Calculated properties

## HfZrO4 in Pc, C on O's site next to Y on Zr's site, polar orthorhombic phase, Hf and Zr in alternate (001) planes, charge 0, spin 1/2, on the O site with 2 Hf and 1 Zr at a mean 2.11 Å, about C1 symmetry, nucleus: O with 2 Zr at 2.03 to 2.11 Å and 1 Hf at 2.24 Å, 2.75 Å from the atom with the most spin
r²SCAN on HSE06 geometries results
remark: this charge is never the stable one; in a test radical the isotropic part was over 25% off the all-electron value
¹⁷O Fermi contact term: -10.3 MHz
anisotropic part b of the ¹⁷O hyperfine interaction (A∥ = a_iso + 2b): -3.58 MHz

## monoclinic ZrO2 in P21/c, La on Zr's site next to Ti on Zr's site, charge -2, spin 1/2, about C1 symmetry, nucleus: O with 1 Ti at 1.92 Å, 1 Zr at 2.05 Å and 1 La at 2.27 Å, 1.92 Å from the atom with the most spin
DD-PBE0 on HSE06 geometries results
¹⁷O Fermi contact term: 4.24 MHz
anisotropic part b of the ¹⁷O hyperfine interaction (A∥ = a_iso + 2b): -2.52 MHz
quadrupolar coupling constant χ of oxygen-17: 2.13 MHz
site spin magnetisation (Voronoi-cell integration): 0.011 electrons

## baddeleyite-type hafnium(IV) oxide, magnesium–zirconium defect pair (MgHf–ZrHf), charge -1, spin 1/2, about C1 symmetry, nucleus: O with 3 Hf at 2.04 to 2.18 Å, 2.71 Å from the atom with the most spin
PBEsol on HSE06 geometries results
remark: this charge is never the stable one
¹⁷O Fermi contact term: -7.45 MHz
anisotropic part b of the ¹⁷O hyperfine interaction (A∥ = a_iso + 2b): -11.7 MHz
site spin magnetisation (Voronoi-cell integration): 0.074 electrons

## corundum (aluminum(III) oxide), mercury replacing aluminum (HgAl), charge 0, spin 1/2, about C1 symmetry, nucleus: O with 3 Al at 1.80 to 1.92 Å and 1 Hg at 2.09 Å, 2.83 Å from the atom with the most spin
HSE06 results
¹⁷O Fermi contact term: -2.47 MHz
anisotropic part b of the ¹⁷O hyperfine interaction (A∥ = a_iso + 2b): -7.09 MHz
quadrupolar coupling constant χ of oxygen-17: 2.50 MHz
EFG asymmetry (Vxx − Vyy)/Vzz: 0.57
site spin magnetisation (Voronoi-cell integration): 0.035 electrons
s-orbital spin population in the atom's PAW sphere: 0.001 electrons

## beta-Ga2O3 in C2/m, Fe on Ga's site next to Mg on Ga's site, charge -1, spin 5/2, on the Ga site with 6 O at a mean 2.00 Å and the Ga site with 6 O at a mean 2.00 Å, about C1 symmetry, nucleus: O with 2 Ga at 1.83 to 1.93 Å and 1 Fe at 1.99 Å, 1.99 Å from the atom with the most spin
PBEsol on HSE06 geometries results
¹⁷O Fermi contact term: -13.4 MHz
anisotropic part b of the ¹⁷O hyperfine interaction (A∥ = a_iso + 2b): -2.19 MHz
quadrupolar coupling constant χ of oxygen-17: 4.04 MHz
site spin magnetisation (Voronoi-cell integration): 0.152 electrons

## zircon-type hafnium(IV) silicate, phosphorus–vacancy defect pair (PSi–VSi), charge 0, spin 1/2, about C1 symmetry, nucleus: O with 1 Si at 1.63 Å and 2 Hf at 2.13 to 2.23 Å, 2.66 Å from the atom with the most spin
DD-PBE0 on HSE06 geometries results
¹⁷O Fermi contact term: -6.76 MHz
anisotropic part b of the ¹⁷O hyperfine interaction (A∥ = a_iso + 2b): -3.18 MHz
site spin magnetisation (Voronoi-cell integration): 0.016 electrons

## rutile GeO2 in P42/mnm, vacancy of O next to a vacancy of O, charge +1, spin 1/2, about C2h symmetry, nucleus: O with 3 Ge at 1.85 to 1.95 Å, 3.14 Å from the atom with the most spin, mean of 4 alike
HSE06 results
¹⁷O Fermi contact term: -10.5 MHz
anisotropic part b of the ¹⁷O hyperfine interaction (A∥ = a_iso + 2b): -1.91 MHz
quadrupolar coupling constant χ of oxygen-17: 7.34 MHz
EFG asymmetry (Vxx − Vyy)/Vzz: 0.24
site spin magnetisation (Voronoi-cell integration): 0.016 electrons
s-orbital spin population in the atom's PAW sphere: 0.001 electrons

## bixbyite yttrium sesquioxide, nitrogen–nitrogen defect pair (NO–NO), charge +3, spin 1/2, about C1 symmetry, nucleus: O with 4 Y at 2.27 to 2.33 Å, 2.96 Å from the atom with the most spin
DD-PBE0 on HSE06 geometries results
¹⁷O Fermi contact term: -2.08 MHz
anisotropic part b of the ¹⁷O hyperfine interaction (A∥ = a_iso + 2b): -1.30 MHz
quadrupolar coupling constant χ of oxygen-17: 1.05 MHz
site spin magnetisation (Voronoi-cell integration): 0.007 electrons